DFT results

1. bare α-quartz SiO2(0001), closed by siloxane bridges, band of the C-H stretch of CH2 bonded to C and N (the lower in wavenumber of 2 such; 2 modes per cell) at the reacting site after the step Hf(NEtMe)4 → Hf(NEtMe)3* + NEtMe*, simulation cell of 1.4 nm²: r2SCAN+rVV10 (remark: such values missed their lab check in r2SCAN+rVV10; the product may have lower forms) harmonic wavenumber of the lowest mode in the band 2896 cm^-1, maximum harmonic wavenumber among the band's modes 2924 cm^-1
2. hydroxyl-terminated α-Al$_2$O$_3$(0001) (15.3 μ-OH/nm²), band of the O-H stretch of hydrogen-bonded OH bonded to two Al (the 2nd highest in wavenumber of 3 such; 3 modes per cell) at the reacting site after the step O-H* + MoF6 → O-MoF5* + HF, simulation cell of 1.4 nm²: r2SCAN+rVV10 (remark: such values missed their lab check in r2SCAN+rVV10; the product may have lower forms) harmonic wavenumber of the lowest mode in the band 3759 cm^-1, maximum harmonic wavenumber among the band's modes 3786 cm^-1
3. Si(110) surface with all other sites capped by H, band of the antisymmetric deformation of SiH3 bonded to Si (2 modes per cell) at the reacting site after the step SiH3Cl(g) → SiH3* + Cl* (at two bonded surface atoms (bare Si and bare Si)), simulation cell of 1.3 nm²: r2SCAN+rVV10 (remark: the product may have lower forms) harmonic wavenumber of the lowest mode in the band 934 cm^-1, maximum harmonic wavenumber among the band's modes 942 cm^-1
4. Ge(100)-(2×1), with one OH and one H on each dimer, and every OH on the same side of the row, band of the antisymmetric N-C stretch of CH3 bonded to N (mixed with the skeletal bend at Hf bonded to three N and O; 3 modes per cell) at the reacting site after the step O-H* + Hf(NMe2)4 → O-Hf(NMe2)3* + HNMe2, 1.3 nm² cell: r2SCAN+rVV10 (remark: the product may have lower forms) harmonic wavenumber of the lowest mode in the band 1170 cm^-1, maximum harmonic wavenumber among the band's modes 1181 cm^-1